First-principles data

GGA-PBEsol predicts that Ba₃SrTa₂O₉ (P3̄m1, trigonal) ((101̄0) in-plane biaxial strain of +1.2%) has a minimum optical phonon frequency ω_min at the Γ point (imaginary modes negative) of -105.5 cm⁻¹.

GGA-PBEsol gives HgZn₂In₂O₆ (R3m, rhombohedral) a minimum optical phonon frequency ω_min at the Γ point (imaginary modes negative) of 15.54 cm⁻¹.

GGA-PBEsol gives Na2SrPbCl6 (R3) (+3.38% shear strain between [11-20] and [1-100]) a minimum optical phonon frequency ω_min at the Γ point (imaginary modes negative) of 60.33 cm⁻¹, a mean electronic dielectric constant ε_∞ of 3.063 and a direction-averaged n(0) of 1.750.

GGA-PBEsol gives Ti₅Ga (Cmmm, orthorhombic) a minimum optical phonon frequency ω_min at the Γ point (imaginary modes negative) of 153.6 cm⁻¹.

GGA-PBEsol gives Sc₂TaAsO₈ (Cmmm, orthorhombic) a minimum optical phonon frequency ω_min at the Γ point (imaginary modes negative) of -70.90 cm⁻¹.

HSE gives Y₂PtAg (Fm3̄m, cubic) a minimum optical phonon frequency ω_min at the Γ point (imaginary modes negative) of 47.32 cm⁻¹.

r²SCAN gives double perovskite Ba2ScNbO6 (Fm-3m) (at 16 GPa) a minimum optical phonon frequency ω_min at the Γ point (imaginary modes negative) of 92.88 cm⁻¹.

HSE predicts that hexagonal perovskite Ba₅Ta₄O₁₅ has a minimum optical phonon frequency ω_min at the Γ point (imaginary modes negative) of 61.67 cm⁻¹.

GGA-PBEsol gives IrPTe (Pmn2₁, orthorhombic) a minimum optical phonon frequency ω_min at the Γ point (imaginary modes negative) of 100.7 cm⁻¹.

Stillinger-Weber (force field) gives HgZn3Se3Te (R3m) a minimum optical phonon frequency ω_min at the Γ point (imaginary modes negative) of 36.23 cm⁻¹.

PET-OMAD-S (machine-learned potential) predicts that ordered ZrSiTe₀.₅Se₀.₅ (P4mm, tetragonal) ((110) in-plane biaxial strain of -1%) has a minimum optical phonon frequency ω_min at the Γ point (imaginary modes negative) of 95.06 cm⁻¹.

GGA-PBEsol predicts that ordered In₀.₄Ga₀.₄Al₀.₂N (I4̄m2, tetragonal) has a minimum optical phonon frequency ω_min at the Γ point (imaginary modes negative) of 88.58 cm⁻¹.

optB88-vdW predicts that Ba₂Al₂Se₅ (P3̄m1, trigonal) has a minimum optical phonon frequency ω_min at the Γ point (imaginary modes negative) of 45.53 cm⁻¹.

r²SCAN gives ordered GeS₀.₂Se₀.₄Te₀.₄ (R3m, rhombohedral) a minimum optical phonon frequency ω_min at the Γ point (imaginary modes negative) of 34.93 cm⁻¹.

GGA-PBEsol gives Mg₃PdGa₂Al₃ (P6̄2m, hexagonal) a minimum optical phonon frequency ω_min at the Γ point (imaginary modes negative) of 111.7 cm⁻¹, a phonon-limited basal-plane resistivity at 300 K of 11.85 micro-ohm cm, a c-axis ρ_e-ph at 300 K of 9.279 micro-ohm cm, an electron-phonon coupling strength λ of 0.432 and a mean free path of electrons at 300 K of 10.19 nm.

GGA-PBEsol gives ordered Al₀.₈Ga₀.₂As (Imm2, orthorhombic) a minimum optical phonon frequency ω_min at the Γ point (imaginary modes negative) of 66.72 cm⁻¹, a mean electronic dielectric constant ε_∞ of 10.20 and a direction-averaged n(0) of 3.193.

HSE gives Sc₃Ni₂Zn (P4/mmm, tetragonal) ((100) in-plane biaxial strain of +2.4%) a minimum optical phonon frequency ω_min at the Γ point (imaginary modes negative) of 88.73 cm⁻¹.

PET-OMat-S+D3(BJ) (machine-learned potential) predicts that ordered In₀.₅Al₀.₅P₀.₂₅As₀.₇₅ (R3m, rhombohedral) (applied [11̄00]–[112̄0] shear of +1.12%) has a minimum optical phonon frequency ω_min at the Γ point (imaginary modes negative) of 38.44 cm⁻¹.

HSE12 predicts that Mg₃N₂ (P6₃/mmc, hexagonal) ((0001) in-plane biaxial strain of -0.75%) has a minimum optical phonon frequency ω_min at the Γ point (imaginary modes negative) of 143.7 cm⁻¹.

GGA-PBEsol gives CrAs₂ (P6₃/mmc, hexagonal) a minimum optical phonon frequency ω_min at the Γ point (imaginary modes negative) of 66.43 cm⁻¹.

r²SCAN predicts that Rh₃NiGa₂ (P2/m, monoclinic) (at the lattice parameters of Rh₃PtGa₂) has a minimum optical phonon frequency ω_min at the Γ point (imaginary modes negative) of 71.66 cm⁻¹.

GGA-PBEsol predicts that Ga₄NPAs₂ (P4̄2m, tetragonal) has a minimum optical phonon frequency ω_min at the Γ point (imaginary modes negative) of 86.45 cm⁻¹.

rVV10 gives ordered In₀.₃₇₅Ga₀.₆₂₅Se₀.₆₂₅S₀.₃₇₅ (P3m1, trigonal) (3 GPa) a minimum optical phonon frequency ω_min at the Γ point (imaginary modes negative) of 18.79 cm⁻¹.

PET-OMat-S (machine-learned potential) gives La₂IrTe (R3̄m, rhombohedral) a minimum optical phonon frequency ω_min at the Γ point (imaginary modes negative) of 74.17 cm⁻¹.

r²SCAN predicts that Rb₅AuO₂Te (P4/mmm, tetragonal) has a minimum optical phonon frequency ω_min at the Γ point (imaginary modes negative) of 45.46 cm⁻¹, an average lattice thermal conductivity at 300 K of 0.970 W/(m·K), a κ_L perpendicular to c at 300 K of 0.949 W/(m·K), a phonon thermal conductivity along the c-axis at 300 K of 1.011 W/(m·K) and an average lattice thermal conductivity of the isotopically pure crystal at 300 K of 0.974 W/(m·K).

GGA-PBEsol predicts that NaAgCdSiTe₄ (I4̄, tetragonal) has a minimum optical phonon frequency ω_min at the Γ point (imaginary modes negative) of 10.20 cm⁻¹.

PET-OMat-S (machine-learned potential) predicts that KN₃ (R3̄m, rhombohedral) has a minimum optical phonon frequency ω_min at the Γ point (imaginary modes negative) of 120.5 cm⁻¹.

GGA-PBEsol predicts that LiPF₆ (Fm3̄m, cubic) has a minimum optical phonon frequency ω_min at the Γ point (imaginary modes negative) of -47.05 cm⁻¹.

GGA-PBEsol gives Sn₃P₄ (P4̄3m, cubic) a minimum optical phonon frequency ω_min at the Γ point (imaginary modes negative) of 72.01 cm⁻¹.

GGA-PBEsol gives thortveitite-type In₂Ge₂O₇ ((001) in-plane biaxial strain of +1.5%) a minimum optical phonon frequency ω_min at the Γ point (imaginary modes negative) of -41.49 cm⁻¹, a mean electronic dielectric constant ε_∞ of 4.040 and a direction-averaged n(0) of 2.010.

HSE gives Mg2Pb3S3Se2 (R-3m) (-2% biaxial strain in the (10-10) plane) a minimum optical phonon frequency ω_min at the Γ point (imaginary modes negative) of 34.84 cm⁻¹.

GGA-PBEsol gives ordered Zn₀.₆Mg₀.₄S₀.₂Te₀.₈ (R3m, rhombohedral) a minimum optical phonon frequency ω_min at the Γ point (imaginary modes negative) of 24.91 cm⁻¹.